[DFT (r2SCAN)] CrMo6V2 (P-3m1, trigonal): heat of formation = 0.0 eV per atom
[r²SCAN+rVV10] VSbF10 (P-1, triclinic): heat of formation = -2.7 eV per atom
[DFT (r2SCAN)] MoW6V5 (Immm, orthorhombic): heat of formation = -0.1 eV per atom
[r²SCAN+rVV10] SbHCl6 (P-1, triclinic): heat of formation = -0.8 eV per atom
[DFT (r2SCAN)] FeCa2SrH8 (P-3m1, trigonal): heat of formation = -0.6 eV per atom
[DFT (r2SCAN)] RhAs2 (P21/c): heat of formation = -0.6 eV per atom
[r²SCAN+rVV10] NdH2I (R-3m, rhombohedral): heat of formation = -1.1 eV per atom
[r²SCAN+U] Cr2AlFrO8 (P-3m1, trigonal): heat of formation = -2.2 eV per atom
[DFT (r2SCAN)] ZnCr4V5 (P4/mmm, tetragonal): heat of formation = 0.0 eV per atom
[DFT (r2SCAN)] Pd7GeAs2 (I4/mmm, tetragonal): heat of formation = -0.4 eV per atom
[DFT (r2SCAN)] GaNiYb (Pnma, orthorhombic): heat of formation = -0.6 eV per atom
[DFT (r2SCAN)] WBi2YO8 (Cmmm, orthorhombic): heat of formation = -2.1 eV per atom
[DFT (r2SCAN)] SnPdPt2 (I-4m2, tetragonal): heat of formation = -0.4 eV per atom
[DFT (r2SCAN)] NiCo2 (I4/mmm, tetragonal): heat of formation = 0.0 eV per atom
[DFT (r2SCAN)] Ag2MgC2O6 (C2/m, monoclinic): heat of formation = -1.4 eV per atom
[DFT (r2SCAN)] CoFe4Ti5 (P4/mmm, tetragonal): heat of formation = -0.3 eV per atom
[DFT (r2SCAN)] Al5Rh4Ru (P4/mmm, tetragonal): heat of formation = -1.1 eV per atom
[r²SCAN+rVV10] Pa2CsCl8 (P-1, triclinic): heat of formation = -2.3 eV per atom
[DFT (r2SCAN)] SnPdAgS4 (Imma, orthorhombic): heat of formation = -0.4 eV per atom
[DFT (r2SCAN)] InZn5Zr6 (Immm, orthorhombic): heat of formation = -0.3 eV per atom
[r²SCAN+rVV10] CuIn2Se3S (P1): heat of formation = -0.5 eV per atom
[r²SCAN+rVV10] Ca3GeCl8 (R-3m, rhombohedral): heat of formation = -2.3 eV per atom
[DFT (r2SCAN)] Zn3Ni (Pm-3m, cubic): heat of formation = -0.2 eV per atom
[DFT (r2SCAN)] InAu5Mg6 (Immm, orthorhombic): heat of formation = -0.5 eV per atom